{"formula": "a-In₂O₃", "case": "O atom (bonded to 4 In; 3.28 Å from the defect) at interstitial H (charge -1; as a hydroxyl; nearest metals In at 2.6 Å, In at 2.7 Å, In at 2.9 Å, In at 3.2 Å and In at 3.2 Å)", "xc": "LAK on r2SCAN geometries", "remark": "such values missed their lab check; a learned potential made the glass; metals trap two of the electrons, and in HSE06 such forms are almost never as stable as charge +1; includes a lasting rearrangement of the glass", "quadrupole coupling C_Q of ¹⁷O [MHz]": 2.07}
{"formula": "the product complex of the gas-phase ligand exchange MoF5 + SiH2Cl2 → MoHF4 + SiHCl2F", "case": "doublet", "xc": "r2SCAN-D4//ωB97X-D3(BJ)", "remark": "not checked against measurements", "enthalpy at 298 K relative to the separated reactants [kJ/mol]": -65.1}
{"formula": "transfer of CH₂CHCH₂ from adsorbed Ir(CH₂CHCH₂) to the Ir(100) surface, leaving an Ir adatom", "xc": "RPBE//rev-vdW-DF2", "remark": "an earlier saddle may be higher", "activation barrier from the adsorbed reactant [eV]": 0.63}
{"formula": "a-Ga-Zn-O (cation ratio Ga:Zn = 1:5)", "case": "O atom (neighbours Ga at 1.93 Å (which has 4 O), Zn at 1.99 Å (4 O), Zn at 2.06 Å (5 O), Zn at 2.16 Å (4 O)), defect-free, quenched sample 6, 1 eV broadening, energy scale calibrated to ZnO's measured peak", "xc": "LAK with a full core hole on r2SCAN geometries", "remark": "not checked against measurements; a learned potential made the glass", "peak cross-section of the O K-edge absorption (the only peak) [Mb]": 1.47}
{"formula": "F-terminated Si(111) (one F per surface Si atom)", "case": "etch step (*Si)SiF3 + Cl2(g) → *SiCl + SiClF3(g) (Cl2 breaking the last Si-Si back bond; once the site has reacted with 2 F2), 1.15 nm² cell", "xc": "r2SCAN+rVV10", "remark": "an adsorbed atom starts beneath the surface; may include the relief of strain in an etched pit", "zero-point correction to the reaction energy (from the separated reactants to the separated products) [eV]": 0.02}
{"formula": "Ca atom dissolved interstitially in amorphous Ta₃N₅", "case": "charge +2, mean over cells' lowest sites", "xc": "DFT-r2SCAN", "remark": "this method missed its lab check; a learned potential made the glass", "distance from Ca to its nearest atom [Å]": 2.33}
{"formula": "Ti at the bcc W Σ5 (310)[001] symmetric tilt GB", "case": "substituting on the most open W site, one solute atom per 0.79 nm²", "xc": "DFT-r2SCAN", "remark": "this method missed its lab check", "segregation energy from a substitutional site in bulk W (negative if bound) [eV]": 0.09}
{"formula": "amorphous Ga-Zn oxide (Ga:Zn = 2:1)", "case": "O atom (neighbours Ga at 1.85 Å (which has 5 O), Zn at 1.93 Å (4 O), Zn at 2.02 Å (4 O)), defect-free, quenched sample 5, 1 eV broadening, energy scale calibrated to ZnO's measured peak", "xc": "r2SCAN with half a core hole", "remark": "not checked against measurements; a learned potential made the glass", "peak cross-section of the O K-edge absorption (1st of 3 peaks) [Mb]": 1.40, "peak cross-section of the O K-edge absorption (2nd of 3 peaks) [Mb]": 0.66, "peak cross-section of the O K-edge absorption (3rd of 3 peaks) [Mb]": 0.57}
{"formula": "oxygen-vacancy–hydrogen complex near the interface of Al₂O₃-capped GaN(0001)", "case": "4.8 Å into the amorphous Al2O3 from interface 1, the Ga face, (0001), of GaN against Al2O3", "xc": "HISS", "remark": "one site in one model; one charge is only metastable; the glass itself may hold the carrier; the same calculation in HSE06 missed its lab check", "transition level above valence band of GaN (+1/0) [eV]": 4.38}
{"formula": "cubic aluminum arsenide", "case": "beryllium-tellurium pair (Be_Al–Te_As), charge 0, atom: Be with 3 As at 2.27 Å and 1 Te at 2.54 Å, part of the defect", "xc": "r2SCAN ΔSCF", "remark": "such values missed their lab check, which had only other elements; one k-point can split like atoms by about 0.3 eV; functionals differ on Be's initial-state shifts", "initial-state part of the Be 1s shift (relative to Be on Al's site at charge -1) [eV]": 0.50}
{"formula": "rutile tin dioxide", "case": "substitutional molybdenum on the tin site, in its lowest form at each charge", "xc": "DD-r2SCAN", "remark": "the supercell may bias an open shell's anisotropy; not checked against measurements", "slope of the formation energy with tensile biaxial strain in the (001) plane (charge 0) [meV/%]": 36, "slope of the formation energy with tensile strain under uniaxial stress along [100] (charge 0) [meV/%]": 7}
{"formula": "gas-phase ion-pair formation e⁻ + Cu(NMe2)2 → Cu(NMe2)⁻ + NMe2⁺ (rearranged) + e⁻", "xc": "PBE0-D3(BJ)//ωB97X-D3(BJ)", "remark": "not checked against measurements", "thermochemical threshold energy at 0 K [eV]": 7.67}